## a-Al2O3 with a surface OH coverage of 7.2 per nm², reaction O-H* + Mo(NtBu)2(NMe2)2 → O-Mo(NtBu)2(NMe2)* + HNMe2 (Mo(NtBu)2(NMe2)2 = bis(tert-butylimido)bis(dimethylamido)molybdenum) at a full inhibitor layer of bis(dimethylamino)dimethylsilane (bound by SiMe2(NMe2)2 + H* → SiC4H12N* + C2H7N; 1.8 per nm²), 1.11 nm² cell
rev-vdW-DF2//r2SCAN+rVV10 results
remark: not checked against measurements; one patch of a glass that a learned potential made; the slab has a lower form
reaction energy from the separated reactants to the adsorbed products: 0.29 eV